DFT results

Within r2SCAN meta-GGA, a TaAl3 contact to GaN(10-10) is found to have an interface energy of 0.82 J/m².
a TiH2 contact to ZnO(000-1) was studied in r2SCAN meta-GGA, where its interface energy equals -2.00 J/m².
Within r2SCAN meta-GGA, Hf2Si on Ga2AsP(110) is found to have an interface energy of 0.75 J/m².
a TaNi3 contact to CdTe(110) was studied in r2SCAN meta-GGA, where its interface energy equals 1.42 J/m².
Within r2SCAN meta-GGA, a TiN contact to Ge(111) is found to have an interface energy of 1.79 J/m².
a CuGa2 contact to AlGaN2(000-1) was studied in r2SCAN meta-GGA, where its interface energy equals 1.05 J/m².
a PdGa5 contact to BAs(001) was studied in r2SCAN meta-GGA, where its interface energy equals 0.36 J/m².
Within r2SCAN meta-GGA, a NbC contact to SiGe(110) is found to have an interface energy of 0.71 J/m².